{"formula": "C19H19FeN", "sg": "P2_1", "xc": "hybrid DFT (HSE06)", "computed electronic band gap [eV]": 4.5}
{"formula": "HgAu2F8", "sg": "P4/mcc", "xc": "GW (G₀W₀@r²SCAN)", "computed electronic band gap [eV]": 5.0}
{"formula": "HgSnSe", "sg": "Cmme", "xc": "hybrid DFT (HSE06)", "computed electronic band gap [eV]": 0.0}
{"formula": "C6H12BNO6", "sg": "C222_1", "xc": "hybrid DFT (HSE06)", "computed electronic band gap [eV]": 6.7}
{"formula": "NbFeSi", "sg": "Pnma", "xc": "DFT (r2SCAN)", "computed electronic band gap [eV]": 0.0}
{"formula": "Sr2LaIn2Sb4", "sg": "C2/m", "xc": "r²SCAN+rVV10", "computed electronic band gap [eV]": 0.0}
{"formula": "HgNO2", "sg": "P2_1/c", "xc": "hybrid DFT (HSE06)", "computed electronic band gap [eV]": 3.2}
{"formula": "Ti3NbO8", "sg": "C2/m", "xc": "hybrid DFT (HSE06)", "computed electronic band gap [eV]": 1.0}
{"formula": "BaZr4(AsO4)6", "sg": "R-3", "xc": "hybrid DFT (HSE06)", "computed electronic band gap [eV]": 6.5}
{"formula": "In3Ga5O12", "sg": "Ia-3d", "xc": "hybrid DFT (HSE06)", "computed electronic band gap [eV]": 3.4}
{"formula": "NaSn(C2O4)F·H2O", "sg": "P-1", "xc": "hybrid DFT (HSE06)", "computed electronic band gap [eV]": 3.9}
{"formula": "Rb2V3F8", "sg": "C2/m", "xc": "r²SCAN+U", "computed electronic band gap [eV]": 2.1}
{"formula": "Sr3Al2SnO9", "sg": "P-3m1", "xc": "hybrid DFT (HSE06)", "computed electronic band gap [eV]": 0.0}
{"formula": "Ba2MnInSe5", "sg": "Cmc2_1", "xc": "hybrid DFT (HSE06)", "computed electronic band gap [eV]": 0.0}
{"formula": "BiInSnO6", "sg": "P4_2nm", "xc": "hybrid DFT (HSE06)", "computed electronic band gap [eV]": 1.3}
{"formula": "Ca2Ti6O11N2", "sg": "Cm", "xc": "hybrid DFT (HSE06)", "computed electronic band gap [eV]": 3.6}